r2SCAN+rVV10 predicts that Ga2Te2Se (space group Cc, No. 9) (for T = 300 K) has a phononic part of the thermal conductivity for heat flow along the crystallographic a axis of 2.0 W/m·K, a κ_lat (b axis) of 1.7 W/m·K and a κL,c of 2.9 W/m·K.
r2SCAN+U gives Fe2P2O7 (space group P2_1/c, No. 14) a heat capacity per unit mass at constant volume and 298 K of 0.636 J/(g K).
r2SCAN predicts that Hf2SnC MAX phase (space group P63/mmc) has a phonon energy at 50% accumulation of the 77 K electrical resistivity of 13 meV.
r2SCAN predicts that Ag2MgSnS4 (space group I-4, No. 82) has a largest phonon frequency in the Brillouin zone of 384 cm^-1, a highest Γ-point LO phonon wavenumber of 384 cm^-1, a phonon band center of 187 cm^-1, a first-moment Debye temperature of 359 K, a largest phonon band gap of 28 cm^-1 and a zero-point energy of 34.8 meV atom⁻¹.
r2SCAN+rVV10 gives Ag(C4H4N2)(NO2) (space group C2/c) an rms vibrational amplitude of H in the a direction at 298 K of 0.227 angstrom, an rms displacement of H along the b axis at 298 K of 0.182 angstrom and a r.m.s. amplitude of thermal vibration of H along the c-axis at T = 298 K of 0.254 angstrom.
r2SCAN predicts that Al2WO6 (space group P-31m, No. 162) has a r.m.s. amplitude of thermal vibration of Al along the c-axis at T = 298 K of 0.061 angstrom, a 298 K rms displacement ⟨u_⊥c²⟩^(1/2) of aluminum atoms of 0.053 angstrom, a r.m.s. amplitude of thermal vibration of W along the c-axis at T = 298 K of 0.039 angstrom, a 298 K rms displacement ⟨u_⊥c²⟩^(1/2) of tungsten atoms of 0.043 angstrom, a r.m.s. amplitude of thermal vibration of O along the c-axis at T = 298 K of 0.059 angstrom and a 298 K rms displacement ⟨u_⊥c²⟩^(1/2) of oxygen atoms of 0.059 angstrom.
r2SCAN + SOC gives holes in Y3BiO7 (space group Cmcm) a thermopower S with 1e+18 carriers/cm³ at 900 K of 748 μV K⁻¹, a thermopower S with 1e+19 carriers/cm³ at 900 K of 550 μV K⁻¹, a thermopower S with 1e+20 carriers/cm³ at 900 K of 353 μV K⁻¹ and a thermopower S with 1e+21 carriers/cm³ at 900 K of 166 μV K⁻¹.
r2SCAN gives andalusite (Al2SiO5) a hole Fröhlich coupling constant of 5.5 and a Fröhlich coupling constant αe of 1.9.
r2SCAN + SOC gives Ca4SbPO (space group I4mm, No. 107) a number density of carriers of each sign without doping at 900 K of 7.4e+15 per cm³.
r2SCAN+rVV10 predicts that Sc3SbTe2 (space group Immm, No. 71) has a vibrational Helmholtz free energy at 50 K of 25 meV atom⁻¹, a vibrational Helmholtz free energy at 100 K of 20 meV atom⁻¹, a vibrational Helmholtz free energy at 200 K of -3 meV atom⁻¹, a vibrational Helmholtz free energy at 298 K of -37 meV atom⁻¹, a vibrational Helmholtz free energy at 600 K of -186 meV atom⁻¹ and a vibrational Helmholtz free energy at 1000 K of -442 meV atom⁻¹.
r2SCAN + SOC gives holes in Mg3BN3 (space group P63/mmc) a thermopower S with 1e+18 carriers/cm³ at 300 K of 723 μV K⁻¹, a thermopower S with 1e+19 carriers/cm³ at 300 K of 525 μV K⁻¹, a thermopower S with 1e+20 carriers/cm³ at 300 K of 326 μV K⁻¹ and a thermopower S with 1e+21 carriers/cm³ at 300 K of 131 μV K⁻¹.
r2SCAN gives HgAl2S4 (space group I-4) a calculated minimum direct band gap with spin-orbit coupling of 2.59 eV.